crystal  space group  functional  gain of a non-collinear order with the crystal held [meV per magnetic atom]  gain of a non-coplanar order over the lowest flat or collinear one [meV per magnetic atom]  gain of the lowest order found, collinear or not, over the try's own [meV per magnetic atom]  net moment per magnetic atom with spins free to turn [μB]  magnetisation with spins free to turn [T]  lead of the lowest order, collinear or not, over parallel spins [meV per magnetic atom]
CuFeTeS  P3m1  r2SCAN  0.0  0.0  0.0  0.00  0.00  155